Computed values

Calculations on the (11-20) surface of LaPdCuGa (R3m) (6.5 Å film) with HSE06 yield a calculated E$_{g}$ of 0.00 eV. With PBEsol+DMFT, we obtain for Mn2Zr2CGe2 (I4/mmm) a calculated E$_{g}$ of 0.00 eV. Calculations on a (11-20) film of TiSe (about 8 Å thick, with Te for the outermost Se) with HSE06 yield a calculated E$_{g}$ of 0.00 eV. Calculations on the (110) face of MgCo$_{5}$Ga$_{4}$ (P4/mmm) (6.1 Å film) with r²SCAN yield a calculated E$_{g}$ of 0.00 eV. Calculations on the (11$\bar{2}$0) face of RbCaCO$_{3}$F (P$\bar{6}$m2) (5.1 Å film) with HSE12 yield a calculated E$_{g}$ of 5.79 eV. With HSE03, we obtain for Sr$_{3}$SnGe$_{2}$F$_{18}$ (Immm) a calculated E$_{g}$ of 7.90 eV. With HSE06, we obtain for the (100) surface of Ti2Ta5 (I4/mmm) (6.5 Å film) a calculated E$_{g}$ of 0.00 eV. Calculations on LiNbWO6 (P-421m) with r2SCAN+rVV10 yield a calculated E$_{g}$ of 2.86 eV. Calculations on Mg2NiAg (P4/mmm) with HSE06 yield a calculated E$_{g}$ of 0.00 eV. With vdW-DF-cx, we obtain for the (101) face of V$_{2}$RhPd$_{2}$ (I4/mmm) (8.0 Å film) a calculated E$_{g}$ of 0.00 eV. Calculations on the (0001) face of Ca$_{2}$RuZn$_{6}$ (P$\bar{3}$m1) (5.8 Å film) with SG4 yield a calculated E$_{g}$ of 0.00 eV. With rev-vdW-DF2, we obtain for Nb2Te (P4/nmm) a calculated E$_{g}$ of 0.00 eV. With HSE06, we obtain for Pt$_{2}$AgIrCu$_{4}$Al$_{12}$ (Cm) a calculated E$_{g}$ of 0.00 eV. With r²SCAN, we obtain for the (100) surface of BaSe2S (P-421m) (7.1 Å film) a calculated E$_{g}$ of 1.51 eV. Calculations on the (110) face of YScZnIn (F$\bar{4}$3m) (10.0 Å film) with HSE06 yield a calculated E$_{g}$ of 0.00 eV. With HSEsol, we obtain for the (110) face of RuCoGaGe (F$\bar{4}$3m) (10.4 Å film) a calculated E$_{g}$ of 0.00 eV. Calculations on the (010) surface of In3Ga2P4Sb (Cm) (4.1 Å film) with HSE06 yield a calculated E$_{g}$ of 2.39 eV. With HISS, we obtain for a (101) slab of TaAu (about 12 Å thick ({111} on the underlying cubic axes)) a calculated E$_{g}$ of 0.00 eV. With HISS, we obtain for the (100) face of BaMg$_{2}$O$_{3}$ (Immm) (5.3 Å film) a calculated E$_{g}$ of 3.83 eV. Calculations on Na$_{2}$Li$_{2}$ZrS$_{3}$O (Cm) with HSE06 yield a calculated E$_{g}$ of 2.93 eV. Calculations on a (001) slab of La$_{3}$Pt$_{3}$P$_{2}$ (about 8 Å thick (on the ordered crystal's own axes), with Pd for the outermost Pt) with HSE06 yield a calculated E$_{g}$ of 0.00 eV. With HSE06, we obtain for the (110) surface of Fe6CoPt2Ni (P4mm) (7.7 Å film) a calculated E$_{g}$ of 0.00 eV. Calculations on Pd4Cu3Al2 (P-3m1) with HSE06 yield a calculated E$_{g}$ of 0.00 eV. With HSE06, we obtain for monoclinic Hg₆SeSTe₄ (Cm, no. 8) a calculated E$_{g}$ of 0.00 eV. Calculations on the (100) surface of Sr2Cu2CoO2S2 (I4/mmm) (3.8 Å film) with HSE06 yield a calculated E$_{g}$ of 0.00 eV. Calculations on the (110) face of aluminum nitride (P4$_{2}$/mnm) (9.4 Å film) with LDA yield a calculated E$_{g}$ of 2.21 eV. In experiments on bulk AlN (phase not stated), the band gap is 6.2 eV (298 K, second group's measurement, ±0.1 eV, optical absorption). Calculations on the (001) face of Ag$_{3}$In (Pmmn) (10.2 Å film) with TM yield a calculated E$_{g}$ of 0.00 eV. With HSE06, we obtain for the (110) surface of Ti4Rh5Al (P4/mmm) (6.2 Å film) a calculated E$_{g}$ of 0.00 eV. Calculations on the (110) surface of alpha-ZrSi (Pnma) (6.6 Å film) with LDA yield a calculated E$_{g}$ of 0.00 eV. In experiments on bulk ZrSi (B27, Pnma), the band gap is 0 eV (metallic, no gap). With PBEsol+DMFT, we obtain for the (10-10) surface of TaMnGe (P-62m) (11.1 Å film) a calculated E$_{g}$ of 0.00 eV. With HSE06, we obtain for the (010) surface of Zn5SSe2Te2 (Cm) (6.1 Å film) a calculated E$_{g}$ of 2.79 eV. With HSE06+D3, we obtain for InGaAlTe$_{3}$ (Cm) a calculated E$_{g}$ of 1.84 eV.